Computed values

When AgHf4N3 (space group No. 166) is calculated with r²SCAN, the formation energy is -1.42 eV per atom.
We ran r²SCAN on Cr2MnAl (space group No. 71) (remark: elastically unstable) and found that its density is 5.55 g/cm³.
When K2Cu2HfS4 (space group C2/m) is calculated with r²SCAN, the cohesive energy with spin-orbit coupling is 4.31 eV/atom.
We ran r2SCAN+rVV10 on NiCoMnSe3 (space group No. 11) and found that its bulk modulus is 31 GPa.